DFT results

BEEF-vdW gives MoTaAlC [No. 186] an average volume per atom of 14 Å³/atom.